hexagonal Ni6VGe6 [P6/mmm, No. 191] | LDA | D(E) averaged from about 0.4 eV below to about 0.4 eV above E_F 0.582 states/eV per atom | spin polarization ratio near the Fermi energy -8.52 % | maximum local spin moment 1.944 μ_B
hexagonal Mn2Ge [P63/mmc, No. 194] | r²SCAN | D(E) averaged from about 0.4 eV below to about 0.4 eV above E_F 0.535 states/eV per atom | spin polarization ratio near the Fermi energy -22.65 % | maximum local spin moment 3.453 μ_B